First-principles data

- clean Mo(110) surface, surface Mo atom (bonded to 10 Mo, and to 2 F and N of the adsorbate; 0.1 Å above the adsorbate-free surface's top heavy atom) beside reacted NF3 (split into N (on Mo) and 3 × F (on Mo)), adsorbate coverage of 0.89 per nm²: RPBE ΔSCF on r2SCAN+rVV10 geometries (remark: its lab check passed, but had no case like this; other products may be lower) Mo 3d5/2 BE (vs. E$_F$, one-point calibration to experiment) 228.10 eV, Mo 3d5/2 chemical shift referenced to the substrate's own Mo 3d5/2 line 0.21 eV